Computed values

Within HSE06, CdHg₃H₄Br₄ in No. 1 (remark: doubtful: it includes the strain energy of another functional's geometry) is found to have an E_mix (ref. HgHBr and CdHBr, both P1) of -18.73 meV atom⁻¹.